Calculated properties

## orthorhombic NbPd$_{4}$Pt in Cmmm
r2SCAN meta-GGA results
G: 80.7 GPa
Young's modulus E: 214 GPa
Poisson's ratio (μ): 0.33
theoretical density: 12.9 g/cm^3
bulk modulus B: 206 GPa
Ranganathan–Ostoja-Starzewski anisotropy index: 0.38

## orthorhombic Y$_{2}$Fe$_{2}$RhIr$_{2}$B$_{4}$ in Fmmm, Ir-193 Mossbauer data
r2SCAN meta-GGA results
Ir Mössbauer isomer shift with respect to iridium metal: 0.12 mm/s